{"formula": "zinc-blende GaAs", "sg": "No. 216", "case": "As-H pair (As_Ga–H_i), charge 0, spin 1/2, about C3v symmetry, nucleus: Ga with 4 As at 2.45 to 2.46 Å, 6.05 Å from the atom with the most spin, mean of 6 alike", "xc": "DD-PBE0 on HSE06 geometries", "remark": "this charge is never the stable one; the isotropic part lacks core polarization", "isotropic hyperfine parameter a(⁶⁹Ga) [MHz]": 40.3, "⁶⁹Ga anisotropic hyperfine parameter b (A∥ = a + 2b) [MHz]": 1.29}
{"formula": "wurtzite GaN", "sg": "P63mc", "case": "Ca on Ga's site next to Mn on Ga's site, charge 0, spin 3/2, about Cs symmetry, nucleus: Ga with 4 N at 1.94 to 1.97 Å, 3.14 Å from the atom with the most spin, mean of 2 alike", "xc": "DFT-HSE06", "remark": "the isotropic part lacks core polarization", "isotropic hyperfine parameter a(⁶⁹Ga) [MHz]": 13.4, "⁶⁹Ga anisotropic hyperfine parameter b (A∥ = a + 2b) [MHz]": 0.80}
{"formula": "β-Ga2O3", "case": "Ca-Zr pair (Ca_Ga–Zr_Ga), charge +1, spin 1/2, on the Ga site with 6 O at a mean 2.00 Å and the Ga site with 6 O at a mean 2.00 Å, about C1 symmetry, nucleus: Ga with 4 O at 1.80 to 1.91 Å, 1.91 Å from the atom with the most spin", "xc": "r2SCAN on HSE06 geometries", "remark": "the isotropic part lacks core polarization; in a test radical the isotropic part was over 25% off the all-electron value", "isotropic hyperfine parameter a(⁶⁹Ga) [MHz]": -73.8, "⁶⁹Ga anisotropic hyperfine parameter b (A∥ = a + 2b) [MHz]": 1.45}